{"formula": "lanthanum(III) oxide", "sg": "R-3c", "expt.": "La2O3 (P-3m1): band gap 6.0 eV (approximate)", "xc": "MGGAC", "theoretical band gap [eV]": 4.5}
{"formula": "BaZnAl2", "sg": "R-3m", "xc": "r2SCAN meta-GGA", "V/N [A^3/atom]": 26}
{"formula": "silver zinc phosphate", "sg": "I-4", "xc": "SCAN+rVV10", "remark": "doubtful", "hole effective mass (harmonic mean over directions) [m_e]": 4.290}
{"formula": "FePt2", "sg": "P-62m", "case": "(10-10) surface, 6.4 Å film", "xc": "PET-OMat-S (machine-learned potential)", "surface energy [J m-2]": 1.8}
{"formula": "AuAg2S2", "sg": "I4/mmm", "case": "(1 0 1) face, 10.8 Å film", "xc": "vdW-DF-C09", "electron work function [eV]": 5.5}
{"formula": "defect chalcopyrite cadmium aluminum sulfide", "case": "Zn-for-Al substitution (site 2 of 2), 1 in 10", "xc": "r2SCAN meta-GGA", "substitution energy [eV]": 2.9}
{"formula": "TiSnSSe3", "sg": "Cm", "case": "free-standing 2D crystal, 1 layer", "xc": "optB88-vdW", "electron work function [eV]": 6.0}
{"formula": "PbClI", "sg": "P3m1", "case": "free-standing 2D crystal, 1 layer", "xc": "HSE12", "theoretical minimum direct band gap [eV]": 4.311}